First-principles data

ZnF$_2$ bulk phase (P42/mnm), etch reaction ZnF2(s) + DME(g) → ZnF2(DME)(g) (DME = 1,2-dimethoxyethane) by r2SCAN+rVV10 => overall energy of reaction per atom etched 1.63 eV
ZrO$_2$, tetragonal, S.G. P42/nmc, cation sites 3.12% Sr and 3.12% W, zero pressure, one Zr$_{30}$SrWO$_{64}$ SQS by r2SCAN+rVV10 => Bader charge of Zr (average) 2.69 e
amorphous Ga-Zn oxide (Ga:Zn = 2:1), Ga atom (with a share of the trapped electrons; neighbours O at 1.94, 1.94 and 2.23 Å; H at 1.76 Å; nearest metal Ga at 2.50 Å; 1.74 Å from the defect) at an O vacancy with one H 3.0 Å away (charge -1; as H on metal; the missing O was bonded to 2 Ga and 2 Zn; the metals nearest to the vacant site are Ga at 1.1 Å, Ga at 1.7 Å, Zn at 2.5 Å, Ga at 3.2 Å and Zn at 3.4 Å) by LAK ΔSCF on r2SCAN geometries (remark: not checked against measurements; a learned potential made the glass; metals trap two of the electrons; includes a lasting rearrangement of the glass; without the cell's charged background, about 0.2 eV higher per unit of positive charge) => Ga 2p core-level shift (CLS) from the mean Ga binding energy in the pristine film -0.43 eV
Si2=N• dangling bond near the Si$_3$N$_4$/polar Al$_{0.25}$Ga$_{0.75}$N interfaces, amorphous Si$_3$N$_4$ on Al$_{0.25}$Ga$_{0.75}$N(000$\bar{1}$) (N face), interface no. 2, 4.6 Å from the interface into the Si$_3$N$_4$ by HISS (remark: one site in one model; the same calculation in HSE06 missed its lab check) => thermodynamic charge transition level ε(0/-1) referenced to the Al$_{0.25}$Ga$_{0.75}$N valence band maximum 2.03 eV